DFT results

| compound | space group | system | method | remark | result |
|---|---|---|---|---|---|
| Au₂Ti | I4/mmm | Sn at the Ti position (Sn_Ti), dopant: Sn, 20% | r2SCAN+D3(BJ)-ATM | - | density of electronic states g(E) within roughly 0.4 eV on either side of the Fermi level 0.570 states/eV per atom; spin polarization near the Fermi level 42.48 %; net spin magnetisation per cell 2.159 μ_B; max. atomic spin moment ms 0.486 μ_B |
| scandium polonide(112̄0) | P6₃/mmc | d_slab = 6.0 Å | BEEF-vdW | doubtful: it includes the strain energy of another functional's geometry | surface energy σ 0.34 J/m2 |
| CuBaGe₃(100) | I4mm | d_slab = 4.5 Å | HSE12s+SOC | - | density of electronic states g(E) within roughly 0.2 eV on either side of the Fermi level 0.543 states/eV per atom |
| Sn4GeS4Se6 | P3m1 | neutral Se-on-Sn antisite (site 2 of 4), 45-atom cell | HSE06+D3(BJ) | - | calculated widest band gap in the vicinity of the Fermi level 0.808 eV; calculated energy gap between occupied and unoccupied states 0.808 eV |